Simulation summary

## Mg-Au-Ag compound Mg$_{2}$Au$_{9}$Ag (space group P4/mmm, tetragonal), Cd$_{\mathrm{Mg}}$, sublattice concentration 1/4
HSE06 hybrid DFT results
density of states within about 0.4 eV of the Fermi energy: 0.238 states/eV per atom

## barium tantalum ruthenium oxide (Ba$_{2}$TaRuO$_{6}$) (space group Cmmm, orthorhombic), F$_{\mathrm{O}}$ (next to 2 Ru), sublattice concentration 1/18
DFT-LDA results
density of states within about 0.4 eV of the Fermi energy: 0.263 states/eV per atom
spin polarization ratio near the Fermi energy: -5.26 %
net spin magnetization integrated over the cell: 1.895 μ_B
highest spin magnetic moment among all atomic sites: 0.704 μ_B

## Mo-Ru-Al compound MoRu$_{4}$Al$_{3}$ (space group I4/mmm, tetragonal)
DFT (PBEsol) results
density of states within about 0.4 eV of the Fermi energy: 0.490 states/eV per atom

## yttrium aluminum oxide (Y$_{3}$AlO) (space group R$\bar{3}$m, rhombohedral)
DFT-LDA results
density of states within about 0.4 eV of the Fermi energy: 0.586 states/eV per atom